First-principles data

Br8 Co2 Cs1 Sr1 in P-1, No. 2 | hybrid DFT (HSE06) | calculated energy gap: 1.01 eV
Ge4 Ir4 Sr3 in Immm, No. 71 | DFT (r2SCAN) | 450 nm reflectance: 48 % | 550 nm reflectance: 53 % | 633 nm reflectance: 54 % | 650 nm reflectance: 53 %
Cu2 Ge1 Mn1 S2 Te2 in C2, No. 5 | DFT (r2SCAN) | electron effective mass at 10° from the a axis: 0.26 m_e | b-axis electron effective mass: 0.30 m_e | electron mass 10° off the ab-plane normal: 0.52 m_e
Cd3 F8 Zn1 in Pm-3m, No. 221 | DFT (r2SCAN) | average net Bader charge per Cd atom: 1.53 e | average net Bader charge per Zn atom: 1.55 e | average net Bader charge per F atom: -0.77 e
RbCdMnCl5 in C2/c | r²SCAN+U+rVV10 shifted to the HSE06 gap | real part of the refractive index at 589 nm with the electric field 11° off the a axis: 1.72 | refractive index for 589 nm light polarised parallel to the b-axis: 1.74 | refractive index (589 nm, 10° from c): 1.75
Cu1 P1 Se2 Y4 in P2/m, No. 10 | DFT (r2SCAN) | CIELAB lightness L*: 57 | colour parameter a*: 3 | CIELAB b*: -9 | CIELAB chroma C*: 9
Ga8 Pd3 Sr3 in Immm, No. 71 | DFT (r2SCAN) | Re εr at 633 nm wavelength: -2.2 | imaginary part of the dielectric constant at a wavelength of 633 nm: 24
BiN2F5 in Immm | r²SCAN+rVV10 | E_f: -1.47 eV atom⁻¹